{"compound": "Be3V2O8", "space_group": "C2", "system": "temperature: 300", "method": "HSE06 hybrid DFT", "phonon thermal conductivity in the direction of highest conductivity at 300 K from HSE06 Boltzmann transport calculations [W/(m K)]": 14.12, "average lattice thermal conductivity without isotope scattering at 300 K from the Boltzmann transport equation using HSE06 [W/(m K)]": 10.57, "4-phonon scattering normalised by total scattering for heat-transporting modes at 300 K (phonon Boltzmann equation, HSE06 hybrid DFT) [%]": 4.5, "mean free path above which phonons carry half of the heat at 300 K (Boltzmann transport, HSE06) [nm]": 46.6, "lattice contribution to the a-axis thermal conductivity at 300 K (HSE06 + BTE) [W/(m K)]": 13.53, "lattice contribution to the thermal conductivity along b at 300 K (Boltzmann transport, HSE06 hybrid functional) [W/(m K)]": 8.38}
{"compound": "YRhC", "space_group": "P4₂/mmc, No. 131", "method": "r2SCAN meta-GGA", "modulus of rigidity (G) [GPa]": 60, "E-modulus [GPa]": 157}
{"compound": "L12 Cu₃Al", "method": "r2SCAN meta-GGA", "volume [Å3/atom]": 12.1}
{"compound": "(121)-oriented orthorhombic perovskite barium hafnium sulfide surface", "method": "r2SCAN+rVV10", "γ_surf [J m⁻²]": 0.84}
{"compound": "NaBaAsSe₃", "space_group": "P3̄, No. 147", "method": "r2SCAN+D3", "total magnetic moment per atom [μ_B/atom]": 0.00}
{"compound": "Ca4CoHf5Ti5TaO28", "space_group": "P1", "method": "r2SCAN+rVV10", "formation energy [eV per atom]": -3.46}
{"compound": "Mn8InSn3S16", "space_group": "Pmmm", "system": "double counting: fixed, bands: r2scan, kelvin: 600", "method": "r2SCAN+DMFT at 600 K with a fixed double counting, paramagnetic, with an assumed rate for phonons", "ρ_DMFT(600 K) [uOhm cm]": 768, "DMFT thermopower in the paramagnetic state at 600 K [μV K⁻¹]": 41}
{"compound": "Zr₁₁N₁₂", "space_group": "P3̄m1, No. 164", "method": "r2SCAN meta-GGA", "formation energy [eV per atom]": -1.90}
{"compound": "GaAl₃N₄", "space_group": "Pm, No. 6", "method": "r2SCAN with the gap of HSE06, with independent particles", "imaginary part of the film's refractive index at 193 nm": 0.22, "optical constant n of the film at a wavelength of 193 nm": 2.57}
{"compound": "chalcopyrite MgSiAs2", "space_group": "I-42d", "method": "r2SCAN meta-GGA", "r2SCAN high-frequency relative permittivity": 8.69}
{"compound": "CsBaVO₄", "space_group": "P2₁2₁2₁, No. 19", "method": "r2SCAN meta-GGA", "total magnetic moment per atom [μ_B/atom]": 0.00}
{"compound": "Fe2CoPt", "space_group": "P4/mmm", "method": "r2SCAN meta-GGA", "formation energy [eV per atom]": -0.22}
{"compound": "Cs₃(P₂O₂F₁₀)(PF₆)", "space_group": "P1̄, No. 2", "method": "r2SCAN+rVV10", "formation energy [eV per atom]": -2.85}
{"compound": "Te₇S₂", "space_group": "C2, No. 5", "method": "r2SCAN+rVV10", "formation energy [eV per atom]": 0.04}
{"compound": "Bi₂PTe₃IBr₂", "space_group": "P31m, No. 157", "method": "rev-vdW-DF2", "mass per unit volume [g/cm3]": 6.09, "decomposition energy (negative if stable) [meV/atom]": 45}
{"compound": "KTl₃Cu₄O₄", "space_group": "C2, No. 5", "system": "temperature: 300, bands: hse06, carriers: holes, doping: 19", "method": "AMSET without the carriers' screening of phonons (r2SCAN's bands fitted to HSE06's, with spin-orbit coupling)", "p-type Seebeck coefficient S (10¹⁹ cm⁻³, 300 K, AMSET) [μV K⁻¹]": 456, "maximum p-type power factor at 300 K from AMSET [μW/(cm K²)]": 2.7, "doping-optimised p-type AMSET power factor along the most favourable axis at 300 K [μW/(cm K²)]": 4.3, "AMSET peak σS² along the most favorable axis divided by σS² along the least favorable axis at equal p-type doping and 300 K": 2.5, "p-type zT_max at 300 K for an assumed κ_lat": 0.08}